formula  space group  system  theory  true compressive stress (at 0.8% compressive strain) [GPa]  true compressive stress (at 2% compressive strain) [GPa]  true compressive stress (at 4% compressive strain) [GPa]  true compressive stress (at 6% compressive strain) [GPa]  true compressive stress (at 8% compressive strain) [GPa]  true compressive stress (at 8.5% compressive strain) [GPa]
germanium(II) telluride  R3m  polar rhombohedral structure, in compression along [10-10], other stresses relaxed  RPBE  0.47  1.14  2.24  3.15  3.69  3.60